Simulation summary

Compound & Functional & Calculated widest gap near the Fermi level [eV] & Calculated gap between filled and empty levels [eV] & lab value \\
\hline
stannite Cu2ZnGeS4 & HISS & 2.374 & 2.374 & band gap = 2.25 eV (stannite, 300 K, direct) \\